monoclinic ZrO2 (P21/c), F on O's site, charge 0, spin 1/2, on the O site with 3 Zr at a mean 2.09 Å, about C1 symmetry, nucleus: Zr with 7 O at 2.06 to 2.25 Å, 3.41 Å from the atom with the most spin / hybrid DFT (HSE06) (remark: not checked against measurements) / quadrupole coupling eQVzz/h of ⁹¹Zr: -26.0 MHz / field-gradient asymmetry η: 0.66